{"compound": "O vacancy with added F near the interface of amorphous SiO2 on β-Ga2O3(-201)", "system": "1.0 Å from interface 1 on the β-Ga2O3 side", "method": "r2SCAN", "remark": "one site in one model; not checked against measurements", "binding energy (positive if bound) relative to interstitial F 6.3 Å into the β-Ga2O3 (Fermi level at the VBM of β-Ga2O3) [eV]": 4.19, "binding energy (positive if bound) relative to interstitial F 6.3 Å into the β-Ga2O3 (Fermi level at mid-gap of β-Ga2O3) [eV]": 4.19, "binding energy (positive if bound) relative to interstitial F 6.3 Å into the β-Ga2O3 (Fermi level at the CBM of β-Ga2O3) [eV]": 1.24}